Crystal & Space group & Case & Theory & Result \\
\hline
monoclinic BaLaAs₂S₆ & P2₁/c, monoclinic & - & r2SCAN+rVV10 & mean Bader charge on barium atoms 1.50 e; mean Bader charge on lanthanum atoms 1.92 e; mean Bader charge on arsenic atoms 0.90 e; mean Bader charge on sulfur atoms -0.87 e \\
triclinic C₃₀H₂₈O₄S₄ & P-1, triclinic & - & r2SCAN+rVV10 & atomic volume 9.8 Å³/atom \\
GaAlBi & P-1 & - & DFT (r2SCAN) & number of electrons in occupied 4s states per Ga atom 1.2; Ga 4s-band center vs. E_F (occupied states) -6.02 eV; number of electrons in occupied 4p states per Ga atom 2.0; Ga 4p-band center vs. E_F (occupied states) -3.85 eV; number of electrons in occupied 3p states per Al atom 1.9; number of electrons in occupied 6s states per Bi atom 1.8 \\
elpasolite Cs₂NaGdCl₆ & - & - & r2SCAN+rVV10 & mean Bader charge on cesium atoms 0.89 e; mean Bader charge on sodium atoms 0.88 e; mean Bader charge on gadolinium atoms 2.09 e; mean Bader charge on chlorine atoms -0.79 e \\
hexagonal LaPd₆Sb₄ & P-6m2, hexagonal & 121Sb Mössbauer effect & DFT (r2SCAN) & mean isomer shift δ with respect to InSb 1.05 mm/s \\
tetragonal Mg₄IrPt₃ & P4/mmm, tetragonal & - & DFT (r2SCAN) & volume-normalized absorption cross section of a small nanosphere in water (400–700 nm) 21 μm²/μm³; volume-normalized absorption cross section of a small nanosphere in water (700–1350 nm) 3.4 μm²/μm³ \\
tetragonal Y₂CuGa & P4/mmm, tetragonal & - & DFT (r2SCAN) & atomic volume 22.0 Å³/atom \\
monoclinic FrRu(SO₄)₂ & C2/m, monoclinic & - & hybrid DFT (HSE06) & theoretical direct gap E_g^dir 2.40 eV \\